orthorhombic sodium yttrium oxide Na₅YO₄ in Immm was studied in r2SCAN, where its formation energy equals -1.98 eV per atom. Sn-site vanadium in orthorhombic titanium tin oxide TiSn₇O₁₆ in Immm was studied in r2SCAN, against HSE06's band edges, where its defect's donor level, below the conduction-band bottom equals 1.60 eV, its defect's deepest level, from the nearer band edge equals 1.60 eV and its defect's acceptor level, above the valence-band top equals 2.93 eV. Within r2SCAN, monoclinic GeNTh in P2₁/m is found to have a calculated band gap of 0.00 eV. Pr4Te3I in I4/mmm was studied in r2SCAN, where its formation energy equals -1.49 eV per atom. cubic Sc-Zr-Co compound ScZr₃Co₂ in Fd3̄m was studied in r2SCAN, where its shear modulus equals 29 GPa and its Young's modulus equals 79 GPa. Within r2SCAN+rVV10, Ti3NiZn2 in P4/mmm is found to have a formation energy of -0.27 eV per atom. monoclinic holmium iridium germanide Ho₃IrGe₃ in C2/m was studied in r2SCAN, where its density equals 10.33 g/cm³, its energy above competing phases equals 13 meV/atom and its states at Fermi level equals 0.50 per eV per atom. hexagonal BCo₆Si₂ in P6̄2m (ISPIN = 1) was studied in r2SCAN, where its calculated band gap equals 0.00 eV. cuprite-type Ag₂O was studied in r2SCAN+rVV10, where its density equals 7.28 g/cm³ and its cohesive energy equals 3.19 eV/atom. In the lab, it shows a density of 7.14 g/cm³ (298 K) and a cohesive energy of 849.32 kJ/mol (enthalpy of atomisation at 298.15 K). Within r2SCAN, tetragonal Co-Ni compound Co₅Ni₄ in I4/mmm is found to have a mean energy of a set of vacancies of 1.68 eV. orthorhombic Ce-Co-Al compound CeCoAl₄ in Pmma was studied in r2SCAN, where its energy of the cheapest swap of two unlike atoms equals 2.38 eV. Within r2SCAN, the (112) face of tetragonal yttrium copper antimonide YCuSb₂ in P4/nmm is found to have a work function of 4.39 eV.